First-principles data

We ran PW91 on tetragonal GaBP2 in P-4m2, No. 115 and found that its electron effective mass is 0.35 electron masses.
We ran GGA-PBEsol on rhombohedral Sr2PBr in R-3m, No. 166 and found that its volume is 30.8 Å³ per atom.